Within r2SCAN, tetragonal Nb2Ni2In in P4/mbm is found to have a states at the Fermi level per eV per atom of its element (Nb 4d) of 1.01, a states at the Fermi level per eV per atom of its element (Ni 3d) of 0.52, a states at the Fermi level per eV per atom of its element (In 5s) of 0.026 and a states at the Fermi level per eV per atom of its element (In 5p) of 0.082. monoclinic SrSb5 in C2/m was studied in r2SCAN+rVV10, where its energy of formation equals -0.3 eV/atom. Within r2SCAN, orthorhombic Sc3Au2Zn9 in Immm is found to have a states at the Fermi level per eV per atom of its element (Sc 3d) of 1.15, a states at the Fermi level per eV per atom of its element (Au 5d) of 0.077 and a states at the Fermi level per eV per atom of its element (Zn 3d) of 0.010. Y6C2PTe3 in C2/m was studied in r2SCAN (remark: metallic, and in good metals electrons carry most of the heat), where its bulk over shear modulus equals 1.48, its longitudinal sound speed equals 5.33 km/s, its transverse sound speed equals 3.18 km/s, its mean sound speed equals 3.52 km/s, its Debye temperature equals 365 K and its minimum lattice thermal conductivity equals 0.79 W/(m K).